Computed values

| compound | space group | theory | K0 [GPa] | experimental value |
|---|---|---|---|---|
| Rb | Im-3m | optB88-vdW | 7 | bulk modulus 2.5 GPa (bcc) |